| formula | case | functional | remark | result |
|---|---|---|---|---|
| SiMe3(OEt) adsorbed on amorphous SiO2 with 4.1 Si-CH3 per nm² | intact molecule, surface coverage 0.69 nm^-2 | r²SCAN+rVV10 | one small patch, and a learned potential made the glass | surface deformation energy 0.10 eV; deformation energy of the adsorbate 0.04 eV; interaction energy of the deformed adsorbate and surface -0.72 eV; Ec^nl contribution to E_ads -0.58 eV |
| clean TiN(100) with adsorbed H2S | intact molecule, surface coverage 0.86 nm^-2 | r²SCAN+rVV10 | the program warned about an electronic state | surface deformation energy 0.04 eV; deformation energy of the adsorbate 0.00 eV; interaction energy of the deformed adsorbate and surface -0.61 eV; Ec^nl contribution to E_ads -0.18 eV; adsorption ΔZPE 0.06 eV; ω_max of the adsorbate (harmonic) 2639 1/cm |
| Ta(NtBu)(NEt2)3 adsorbed on amorphous Al2O3 with 7.2 F per nm² | intact molecule, surface coverage 0.45 nm^-2 | r²SCAN+rVV10 | one small patch, and a learned potential made the glass; the surface is metastable, as it has a lower form; a bond of the surface opens | surface deformation energy 1.66 eV; deformation energy of the adsorbate 1.50 eV; interaction energy of the deformed adsorbate and surface -5.48 eV; Ec^nl contribution to E_ads -1.01 eV |
| SiH2I2 on the Si(100)-(2×1):F surface, one F on every dimer atom | intact molecule, surface coverage 0.85 nm^-2 | r²SCAN+rVV10 | at best metastable, as a reacted form is lower in r2SCAN+rVV10 | surface deformation energy 0.09 eV; deformation energy of the adsorbate 0.00 eV; interaction energy of the deformed adsorbate and surface -0.47 eV; Ec^nl contribution to E_ads -0.30 eV; adsorption ΔZPE 0.02 eV; ω_max of the adsorbate (harmonic) 2266 1/cm |
| InMe3 adsorbed on amorphous HfO2 with 6.7 OH per nm² | intact molecule, surface coverage 0.84 nm^-2 | r²SCAN+rVV10 | one small patch, and a learned potential made the glass | surface deformation energy 0.16 eV; deformation energy of the adsorbate 0.23 eV; interaction energy of the deformed adsorbate and surface -1.61 eV; Ec^nl contribution to E_ads -0.47 eV |
| InMe3 adsorbed on bare rutile TiO2(110) | intact molecule, surface coverage 0.87 nm^-2 | r²SCAN+rVV10 | at best metastable, as a reacted form is lower in r2SCAN+rVV10 | surface deformation energy 0.16 eV; deformation energy of the adsorbate 0.16 eV; interaction energy of the deformed adsorbate and surface -1.37 eV; Ec^nl contribution to E_ads -0.46 eV |
| MoO2Cl2 adsorbed on germanium (100)-(2×1) with one OH and one H on every dimer, the OH groups lined up on the same side of the row | intact molecule, surface coverage 0.78 nm^-2 | r²SCAN+rVV10 | - | surface deformation energy 0.17 eV; deformation energy of the adsorbate 0.69 eV; interaction energy of the deformed adsorbate and surface -2.04 eV; Ec^nl contribution to E_ads -0.38 eV; adsorption ΔZPE 0.02 eV; ω_max of the adsorbate (harmonic) 977 1/cm |